Computed values

Compound & Space group & System & Functional & Remark & Nuclear quadrupole coupling constant (NQCC) of gallium-69 [MHz] & Atomic spin population (Voronoi partitioning) [electrons] \\
\hline
gallium mononitride & - & Be–Li defect pair (Be$_\text{i}$–Li$_\text{Ga}$), charge +1, spin 1/2, about Cs symmetry, nucleus: Ga with 4 N at 1.94 to 1.95 Å, 4.73 Å from the atom with the most spin, mean of 2 alike & DD-PBE0 on HSE06 geometries & - & -3.32 & 0.003 \\
beta-gallium sesquioxide & C2/m & vacancy–Be defect pair (VGa–BeGa), charge -1, spin 1/2, on the Ga site with 4 O at a mean 1.84 Å and the Ga site with 6 O at a mean 2.00 Å, about C1 symmetry, nucleus: Ga with 5 O at 1.86 to 2.05 Å, 2.72 Å from the atom with the most spin & PBEsol on HSE06 geometries & this charge is never the stable one; the ground state is unsure & 16.5 & 0.003 \\